crystal  symmetry  method  result
CaAl2Se4  I422  r2SCAN+rVV10  bulk-to-shear modulus ratio 1.81; compressional wave velocity 4.21 km s⁻¹; shear sound velocity 2.38 km s⁻¹; Debye-averaged speed of sound 2.64 km s⁻¹; T_Debye 270 K; amorphous limit of the lattice thermal conductivity 0.59 W/mK
LaAgSe2  R-3m  HSE06  calculated minimum direct band gap 2.81 eV; calculated E_g^SOC 2.55 eV
Lu2Cu2O5  Pna21  r2SCAN  second-order elastic constant C44 54.6 GPa; second-order elastic constant C55 78.1 GPa; second-order elastic constant C66 36.4 GPa
La6CoRh2Ir  R3  r2SCAN  mean Bader effective charge Q_B of La 1.12 e; mean Bader effective charge Q_B of Co -1.45 e; mean Bader effective charge Q_B of Rh -1.67 e; mean Bader effective charge Q_B of Ir -1.90 e
Sc2PdO  C2/m  r2SCAN  Sc-3d N(E_F) per eV per Sc atom 0.72; Pd-4d N(E_F) per eV per Pd atom 0.081; O-2p N(E_F) per eV per O atom 0.050
Y3ZnGa3  C2/m  r2SCAN  shortest Zn–Ga bond length 2.53 angstrom; smallest gallium–gallium separation d_min 2.57 angstrom; shortest Y–Ga bond length 3.01 angstrom
CaPt4Ga2  P42/mnm  r2SCAN  reflectivity for light of wavelength 450 nm 54 %; reflectivity for light of wavelength 550 nm 56 %; reflectivity for light of wavelength 633 nm 53 %; reflectivity for light of wavelength 650 nm 54 %
YZnIn  Imm2  r2SCAN  real dielectric function ε_1(633 nm) 0.36; imaginary permittivity ε″ at 633 nm 17
La2Pd3AgAs4  P-4m2  r2SCAN  B_0 107 GPa
ScIrH3  Cmcm  r2SCAN  ε_2 at 3 eV excluding the intraband (Drude) term 15; ε_2 at 5 eV excluding the intraband (Drude) term 9.2
Ge2SbO6  C2/c  r2SCAN  B_0 59 GPa
Ca2CuZn  Amm2  r2SCAN  mean Bader effective charge Q_B of Ca 1.30 e; mean Bader effective charge Q_B of Cu -1.37 e; mean Bader effective charge Q_B of Zn -1.23 e
MgIn15Sn4  P4/mmm  r2SCAN  reflectivity for light of wavelength 450 nm 88 %; reflectivity for light of wavelength 550 nm 89 %; reflectivity for light of wavelength 633 nm 88 %; reflectivity for light of wavelength 650 nm 88 %
Ni2Pd3Cu3  Immm  r2SCAN  average Bader volume of Ni 11.1 Å^3; average Bader volume of Pd 15.3 Å^3; average Bader volume of Cu 11.0 Å^3
YCo9Si4  I4/mcm  r2SCAN  Y-4d N(E_F) per eV per Y atom 0.37; Co-3d N(E_F) per eV per Co atom 0.32; Si-3p N(E_F) per eV per Si atom 0.21
C14H8AgN3O3  P-1  r2SCAN+rVV10  mean atomic volume 10.9 Å³/atom